Task: estimate the DFT-PBEsol result for Ta2ZrN3 (Ima2).
Answer: bulk resistivity at room temperature 30 μΩ cm

Task: estimate the DFT-PBEsol result for tetragonal CO5Zr6 (#123).
Answer: bulk resistivity at room temperature 38 μΩ cm

Q: What does DFT-PBEsol give for ZrHfN2 (Pmma)?
A: The bulk resistivity at room temperature is 14 μΩ cm.

Q: What does DFT-r2SCAN give for tetragonal Mo2NiRh (#123)?
A: The bulk resistivity at room temperature is 16 μΩ cm.

Q: What does DFT-r2SCAN give for monoclinic Al5Co2Cu (#6)?
A: The bulk resistivity at room temperature is 17 μΩ cm.

Task: estimate the DFT-r2SCAN result for hexagonal AsHf4N2Sb (#187).
Answer: bulk resistivity at room temperature 44 μΩ cm

Task: estimate the DFT-r2SCAN result for W2Ru3Ir3 (P-6m2).
Answer: bulk resistivity at room temperature 11 μΩ cm

Q: What does DFT-r2SCAN give for orthorhombic NiTe (#63)?
A: The bulk resistivity at room temperature is 16 μΩ cm.

Task: estimate the DFT-PBEsol result for SrRhSi3 (I4mm).
Answer: bulk resistivity at room temperature 26 μΩ cm

Task: estimate the DFT-r2SCAN result for hexagonal AsC2GaTa4 (#187).
Answer: bulk resistivity at room temperature 19 μΩ cm

Task: estimate the DFT-r2SCAN result for orthorhombic CuSr (#63).
Answer: bulk resistivity at room temperature 14 μΩ cm

Q: What does DFT-r2SCAN give for tetragonal AgAl7Ca2 (#115)?
A: The bulk resistivity at room temperature is 15 μΩ cm.